DFT results

With GGA-PBEsol, we obtain for SnSrK2S4 (No. 121) (biaxial ε_∥ = -4.5%, (001) plane) an E_strain of 19.42 meV/atom and an average in-plane stress (σ_xx + σ_yy)/2 (tensile > 0) of -2.944 GPa.
With rVV10, we obtain for WAg2S4 (No. 121) (+2% uniaxial strain parallel to [100]) an E_strain of 1.781 meV/atom and a stress along the uniaxial loading direction (positive for tension) of 1.133 GPa.